First-principles data

| Formula | Space group | Case | Theory | Remark | Result |
|---|---|---|---|---|---|
| cubic carbon (C) | Fd-3m, cubic | Mg_C-Hᵢ pair, charge +1, Cs but nearly C3v symmetry, atom: the defect's H, with 1 C and 1 Mg as neighbours | r2SCAN meta-GGA | - | largest eigenvalue of the on-site force-constant matrix (all other atoms held fixed) 59.8 eV/Å²; intermediate principal value of the onsite force-constant tensor Φii (all other atoms clamped) 2.13 eV/Å²; self-force constant along the softest principal axis with the rest of the lattice frozen 1.80 eV/Å²; harmonic zero-point energy difference (H minus D) 95 meV |
| gas-phase dissociation PtCp(OH)⁺ → Pt(OH)⁺ + Cp | - | - | ωB97M-V//ωB97X-D3(BJ) | not checked against measurements | reaction energy for dissociation at 0 K 5.01 eV |
| an isolated pair of neutral Ti and V atoms | - | lowest electronic state found | scalar-relativistic r2SCAN | - | E_HOMO at R = 0.5 Å -2.77 eV; E_HOMO at R = 0.6 Å -2.77 eV; E_HOMO at R = 0.7 Å -2.94 eV; E_HOMO at R = 0.8 Å -3.10 eV; E_HOMO at R = 0.9 Å -5.46 eV; E_HOMO at R = 1 Å -3.86 eV |
| non-crystalline In–Ga–Zn oxide with [In]:[Ga]:[Zn] = 1:1:2 | - | O atom (bonded to 1 Ga and 3 Zn; 3.26 Å from the defect) at interstitial H (charge +1; as a hydroxyl; nearest metals Zn at 2.3 Å, Zn at 2.5 Å, Ga at 2.5 Å, In at 2.9 Å and Ga at 3.0 Å) | HSE06 on r2SCAN geometries | such values missed their lab check; a learned potential made the glass | ¹⁷O quadrupolar coupling constant C_Q 2.70 MHz |
| non-crystalline In–Ga–Zn oxide with [In]:[Ga]:[Zn] = 4:2:3 | - | O atom (bonded to 2 In and 2 Zn; 3.31 Å from the defect) at interstitial H (charge +1; as a hydroxyl; nearest metals Zn at 2.3 Å, Zn at 2.4 Å, Zn at 2.8 Å, In at 2.9 Å and Zn at 2.9 Å) | HSE06 on r2SCAN geometries | such values missed their lab check; a learned potential made the glass | ¹⁷O quadrupolar coupling constant C_Q 2.45 MHz |
| clean RuO₂(110) | - | etch step Cl2(g) → 2 Cl (each on 1 Ru) (Cl2 breaking its Cl-Cl bond), 1.18 nm² surface cell | rev-vdW-DF2//r2SCAN+rVV10 | not checked against measurements; its electronic state is in doubt; r2SCAN+rVV10's magnetism here may be an artefact | reaction energy with the separated reactants as the zero of energy -2.90 eV |
| single Au atom on free-standing monolayer 1H-MoS₂ with a V_MoS3 vacancy complex (one Mo and three neighbouring S, cut from the upper face) | - | adsorbed from above, 77-atom sheet supercell | r2SCAN+rVV10 | - | energy of the highest occupied state referenced to the atom-side vacuum level -5.71 eV; LUMO energy referenced to vacuum at the atom-bearing face -5.25 eV |
| dissociation of adsorbed Rh(CH₂CHCCH₂) into Rh* and CH₂CHCCH₂* on Rh(211) | - | - | harmonic transition-state theory on rev-vdW-DF2 | this method missed its lab check on barriers | lg(k_fwd/s⁻¹) at 200 °C 8.5; lg(k_fwd/s⁻¹) at 300 °C 9.2; lg(k_fwd/s⁻¹) at 400 °C 9.7; log10 of the reverse rate constant in s⁻¹ at 300 °C, per site at unit coverages 11.4 |